LaCu6Si2 (space group No. 123), Sb substitutional on Si, dopant: Sb, 25% / PBEsol / density of states N(E) averaged over approximately EF ± 0.4 eV: 0.365 states/eV per atom
famatinite Cu3SbS4 (space group I-42m), Au substituting for Sb, 1 in 4 / PBEsol / density of states N(E) averaged over approximately EF ± 0.4 eV: 0.421 states/eV per atom
Sc3Co2Ni7 (space group C2/m) / PBEsol / density of states N(E) averaged over approximately EF ± 0.4 eV: 1.034 states/eV per atom / degree of spin polarisation around EF: -32.04 % / highest spin magnetic moment among all atomic sites: 1.309 μ_B
FeRu3Co2Ni2 (space group No. 42) / HSE06 / density of states N(E) averaged over approximately EF ± 0.4 eV: 0.432 states/eV per atom / degree of spin polarisation around EF: -6.41 % / highest spin magnetic moment among all atomic sites: 3.293 μ_B
tungsten diarsenide (space group No. 12), Br substitutional on As (6-fold site), dopant: Br, 8.33% / PBEsol / density of states N(E) averaged over approximately EF ± 0.4 eV: 0.501 states/eV per atom
HfPd2Te6 (space group No. 164), Se substitutional on Te (site 2 of 3), 1 in every 24 substituted / r²SCAN+D3(BJ) / density of states N(E) averaged over approximately EF ± 0.4 eV: 0.462 states/eV per atom
Sc3Ni4Ge2Si2 (space group No. 71) / optB88-vdW / density of states N(E) averaged over approximately EF ± 0.4 eV: 0.542 states/eV per atom
ZrTa3C4 (space group No. 12), W substitutional on Ta (site 1 of 2), dopant: W, 16.7% / AM05 / density of states N(E) averaged over approximately EF ± 0.4 eV: 0.321 states/eV per atom
TlIn7Te4 (space group No. 8) / r2SCAN / density of states N(E) averaged over approximately EF ± 0.4 eV: 0.294 states/eV per atom
Hf2Zr2Co2In5 (space group No. 10), neutral Zr self-interstitial, 33-atom simulation cell / SG4 / density of states N(E) averaged over approximately EF ± 0.4 eV: 0.568 states/eV per atom
TaW3S4Se4 (space group No. 25), neutral Se vacancy defect (next to 3 W), 24-atom simulation cell / GFN1-xTB (tight binding) / density of states N(E) averaged over approximately EF ± 0.4 eV: 0.368 states/eV per atom
Pd2In3 (space group P-3m1), Ni substituting for In (6-fold site), 1 in 18 / HSE06 / density of states N(E) averaged over approximately EF ± 0.4 eV: 0.302 states/eV per atom